Calculated properties

a peroxide O-O bond arising from self-trapping of holes (net charge +2) in amorphous In-Ga-Zn-O with [In]:[Ga]:[Zn] = 2:1:1 (on atoms within a few Å of an O site at the VBM, initial bond lengths O–Zn 1.92, 1.98, 2.09 Å and O–In 2.13 Å) was studied in DFT (r2SCAN) (remark: a learned potential made the glass; not checked against measurements, and a related check on crystals missed; a single hole may be bound too weakly; one site in one model), where its transition level below conduction band (+2/+1) equals 1.27 eV and its transition level above valence band (+2/+1) equals 0.08 eV. a-In-Zn-O (In:Zn = 1:3) containing an O_i defect (at a site where it rests at charge 0 as a peroxide ion, with O bonded to Zn at 1.98 Å, In at 2.18 Å, and O bonded to Zn at 1.94 Å, Zn at 2.08 Å, In at 2.27 Å) was studied in HISS (remark: a learned potential made the glass; not checked against measurements, and a related check on crystals missed; one site in one model; includes a lasting rearrangement of the glass), where its transition level below conduction band (0/-2) equals 1.10 eV and its transition level above valence band (0/-2) equals 1.84 eV. O_i in a-In-Ga-Zn-O (In:Ga:Zn = 1:4:1) (site that at defect charge 0 hosts a peroxo group, with two O–Ga bonds of 1.95 and 2.09 Å from one O and two of 1.92 and 1.96 Å from the other) was studied in HISS (remark: a learned potential made the glass; not checked against measurements, and a related check on crystals missed; one site in one model), where its transition level below conduction band (0/-2) equals 2.01 eV and its transition level above valence band (0/-2) equals 1.70 eV. interstitial O in amorphous In-Ga-Zn oxide (In:Ga:Zn = 2:3:1) (at a site where it rests at charge 0 as a peroxide ion, with O bonded to In at 2.12 Å, In at 2.19 Å, and O bonded to Ga at 2.00 Å, Ga at 2.03 Å) was studied in hybrid DFT (HSE06) (remark: a learned potential made the glass; not checked against measurements, and a related check on crystals missed; the RPA puts such levels lower in energy; one site in one model), where its transition level below conduction band (0/-2) equals 1.20 eV. N on O's site in amorphous InGaZnO4 of low density (4.75 g/cm³) (at an O site originally bonded to Ga at 1.83 Å, Zn at 2.00 Å, In at 2.06 Å) was studied in DFT (r2SCAN) (remark: a learned potential made the glass; not checked against measurements, and a related check on crystals missed; a single hole may be bound too weakly; one site in one model), where its transition level below conduction band (+1/0) equals 1.35 eV, its transition level below conduction band (0/-1) equals 0.23 eV, its transition level above valence band (+1/0) equals 0.25 eV and its transition level above valence band (0/-1) equals 1.37 eV. Within hybrid DFT (HSE06), nitrogen incorporated in place of oxygen in an amorphous Ga-Zn-O network (Ga-to-Zn ratio of 5 to 1) (O site originally coordinated by two Ga at 1.80 and 1.83 Å and one Zn at 2.03 Å) (remark: a learned potential made the glass; not checked against measurements, and a related check on crystals missed; the RPA puts such levels lower in energy; one site in one model) is found to have a transition level below conduction band (+1/-1) of 1.46 eV. Within DD-PBE0, the Cl_O defect in a-In-Ga-Zn-O with a cation ratio of In:Ga:Zn = 10:1:1 (O site originally coordinated by Ga (1.84 Å) and two In (2.04 and 2.14 Å)) (remark: a learned potential made the glass; not checked against measurements; one site in one model; the ion has left its site, so it's more like an interstitial near a neutral vacancy; includes a lasting rearrangement of the glass) is found to have a transition level below conduction band (+1/-1) of -0.30 eV. Within HISS, interstitial O in amorphous Ga-Zn oxide (Ga:Zn = 1:5) (at a site where it rests at charge 0 as a peroxide ion, with O bonded to Ga at 1.93 Å, Zn at 2.03 Å, Zn at 2.18 Å, and O bonded to Zn at 2.07 Å, Ga at 2.25 Å) (remark: a learned potential made the glass; not checked against measurements, and a related check on crystals missed; one site in one model) is found to have a transition level below conduction band (0/-2) of 1.60 eV and a transition level above valence band (0/-2) of 1.80 eV. O vacancy in amorphous In–Ga–O with a cation ratio In:Ga of 1:1 (average over sites) was studied in DFT (r2SCAN) (remark: a learned potential made the glass; not checked against measurements; the RPA puts such levels lower in energy; some of its traps are shallow in r2SCAN, and may ionise in a larger cell), where its transition level below conduction band (+2/0) equals -0.43 eV, its transition level below conduction band (+2/0, after any downhill hop at each charge) equals -0.49 eV and its transition level below conduction band (+2/0, with both charges kept at one site) equals -0.16 eV. oxygen vacancy in amorphous indium–gallium–zinc oxide (In:Ga:Zn atomic ratio 1:3:6) (independent structural model 1 with 154 atoms) was studied in HSE06 (relaxed in HSE06) (remark: a learned potential made the glass; not checked against measurements; the RPA puts such levels lower in energy), where its transition level below conduction band (+2/0, between each charge's most stable site) equals 0.18 eV. Within HSE06 (relaxed in HSE06), N on O's site in amorphous Ga2O3 (at an O site originally bonded to Ga at 1.82 Å, Ga at 1.91 Å, Ga at 1.95 Å) (remark: a learned potential made the glass; not checked against measurements, and a related check on crystals missed; one site in one model) is found to have a transition level below conduction band (+1/0) of 1.61 eV, a transition level below conduction band (0/-1) of 1.23 eV, a transition level above valence band (+1/-1) of 2.29 eV, a transition level above valence band (+1/0) of 2.10 eV and a transition level above valence band (0/-1) of 2.48 eV. a-Ga-Zn-O (Ga:Zn = 2:1) containing an O_i defect (at a site where it rests at charge 0 as a peroxide ion, with O bonded to Ga at 1.92 Å, Zn at 1.96 Å, and O bonded to Ga at 1.87 Å) was studied in hybrid DFT (HSE06) (remark: a learned potential made the glass; not checked against measurements, and a related check on crystals missed; a single hole may be bound too weakly; one site in one model; a lower form of another sort isn't counted), where its transition level below conduction band (0/-1) equals 1.59 eV, its transition level below conduction band (-1/-2) equals 2.09 eV, its transition level above valence band (0/-1) equals 1.15 eV and its transition level above valence band (-1/-2) equals 0.65 eV. Within DFT (r2SCAN), interstitial O in amorphous In-Ga-Zn oxide (In:Ga:Zn = 1:1:2) (at a site where it rests at charge 0 as a peroxide ion, with O bonded to Ga at 1.89 Å, Ga at 1.97 Å, and O bonded to Zn at 2.10 Å, In at 2.14 Å) (remark: a learned potential made the glass; not checked against measurements, and a related check on crystals missed; the RPA puts such levels lower in energy; one site in one model; includes a lasting rearrangement of the glass) is found to have a transition level below conduction band (0/-2) of 0.92 eV. N on O's site in amorphous In-Ga-Zn oxide (In:Ga:Zn = 2:1:2) (mean over sites) was studied in HSE06 (relaxed in HSE06) (remark: a learned potential made the glass; not checked against measurements, and a related check on crystals missed; the RPA puts such levels lower in energy), where its transition level below conduction band (+1/-1) equals 0.67 eV. Within DFT (r2SCAN), a-In-Ga-O (In:Ga = 3:1) containing an O_i defect (peroxide dumbbell when relaxed at charge 0, O–Ga 2.04 Å and O–In 2.14 Å at one end, O–In 2.16/2.32/2.40 Å at the other) (remark: a learned potential made the glass; not checked against measurements, and a related check on crystals missed; the RPA puts such levels lower in energy; one site in one model) is found to have a transition level below conduction band (0/-2) of 0.38 eV. nitrogen incorporated in place of oxygen in an amorphous In-Ga-O network (In-to-Ga ratio of 1 to 2) (3-fold O site, pre-defect bonds to Ga of 1.86/1.87/2.06 Å) was studied in DFT (r2SCAN) (remark: a learned potential made the glass; not checked against measurements, and a related check on crystals missed; the RPA puts such levels lower in energy; one site in one model), where its transition level below conduction band (+1/-1) equals 0.92 eV. substitutional point defect Na_B in an unsupported h-BN monolayer was studied in hybrid DFT (HSE06) (remark: the conduction band edge is a weakly bound state; such values missed their lab check), where its transition level below conduction band (+1/0) equals 5.68 eV, its transition level below conduction band (0/-1) equals 2.38 eV and its transition level below conduction band (-1/-2) equals 0.18 eV. the N_O defect in a-In-Ga-Zn-O with a cation ratio of In:Ga:Zn = 3:2:1 (O site originally coordinated by Zn (2.01 Å) and two In (2.04 and 2.10 Å)) was studied in hybrid DFT (HSE06) (remark: a learned potential made the glass; not checked against measurements, and a related check on crystals missed; a single hole may be bound too weakly; one site in one model), where its transition level below conduction band (+1/0) equals 0.58 eV, its transition level below conduction band (0/-1) equals 0.96 eV, its transition level above valence band (+1/0) equals 1.60 eV and its transition level above valence band (0/-1) equals 1.22 eV. Within DFT (r2SCAN), oxygen vacancy in amorphous indium–gallium–zinc oxide (In:Ga:Zn atomic ratio 4:2:3) (independent structural model 3 with 168 atoms) (remark: a learned potential made the glass; not checked against measurements; the RPA puts such levels lower in energy; corrected for the glass's own relaxation) is found to have a transition level below conduction band (+2/0, between each charge's most stable site) of -0.52 eV. the N_O defect in a-In-Ga-Zn-O with a cation ratio of In:Ga:Zn = 1:2:1 (at an O site originally bonded to Ga at 1.84 Å, Zn at 1.88 Å, Ga at 1.88 Å) was studied in hybrid DFT (HSE06) (remark: a learned potential made the glass; not checked against measurements, and a related check on crystals missed; a single hole may be bound too weakly; one site in one model; may include the glass's own relaxation), where its transition level below conduction band (+1/0) equals 0.21 eV, its transition level below conduction band (0/-1) equals 0.83 eV, its transition level above valence band (+1/0) equals 2.66 eV and its transition level above valence band (0/-1) equals 2.04 eV. F on O's site in amorphous Ga-Zn oxide (Ga:Zn = 1:1) (at an O site originally bonded to Ga at 1.88 Å, Ga at 1.88 Å, Ga at 1.97 Å) was studied in DD-PBE0 (remark: a learned potential made the glass; not checked against measurements; one site in one model), where its transition level below conduction band (+1/-1) equals 0.45 eV. O_i in a-In-Ga-Zn-O (In:Ga:Zn = 2:1:3) (at a site where it rests at charge 0 as a peroxide ion, with O bonded to Zn at 2.14 Å, In at 2.27 Å, In at 2.34 Å, and O bonded to Zn at 2.06 Å, Zn at 2.07 Å, Ga at 2.23 Å) was studied in HSE06 (relaxed in HSE06) (remark: a learned potential made the glass; not checked against measurements, and a related check on crystals missed; the RPA puts such levels lower in energy; one site in one model; includes a lasting rearrangement of the glass), where its transition level below conduction band (0/-2) equals 0.19 eV. Within hybrid DFT (HSE06), an interstitial O2 molecule in a-InGaZnO of composition In:Ga:Zn = 1:1:4 (next to a cavity, relaxed structure at charge 0: triplet O2 bound to Zn through one O at 2.44 Å, second O not metal-bound) (remark: a learned potential made the glass; not checked against measurements, and a related check on crystals missed; one site in one model) is found to have a transition level below conduction band (0/-2) of 0.70 eV, a transition level below conduction band (0/-1) of 1.06 eV and a transition level below conduction band (-1/-2) of 0.33 eV. Within DFT (r2SCAN), a peroxide O-O bond arising from self-trapping of holes (net charge +2) in amorphous In-Ga-Zn-O with [In]:[Ga]:[Zn] = 3:1:2 (on atoms within a few Å of an O site at the top of the valence band, originally bonded to Zn at 1.97 Å, Zn at 1.99 Å, In at 2.09 Å, Zn at 2.17 Å) (remark: a learned potential made the glass; not checked against measurements, and a related check on crystals missed; one site in one model; the holes would rather be in the valence band) is found to have a transition level below conduction band (+2/0) of 1.30 eV and a transition level above valence band (+2/0) of -0.08 eV.